Computed values

formula, system, theory, remark, C_Q (e²qQ/h) of ¹⁷O [MHz], electric-field-gradient (EFG) asymmetry η
amorphous In-Ga-O with In:Ga = 2:1, "O atom (bonded to 1 In and 2 Ga at 1.86 to 2.05 Å), defect-free, quenched sample 2", r²SCAN, such values missed their lab check; a learned potential made the glass, 5.57, 0.36